formula & theory & remark & log10 of the high-pressure-limit rate constant in s⁻¹ at 200 °C & log10 of the high-pressure-limit rate constant in s⁻¹ at 300 °C & log10 of the high-pressure-limit rate constant in s⁻¹ at 400 °C \\
\hline
gas-phase reaction TiCp2HMe → TiCp2 + CH4 & transition-state theory on ωB97M-V//PBE0-D3(BJ) & not checked against measurements; the products need a change of spin & 5.9 & 7.1 & 8.0 \\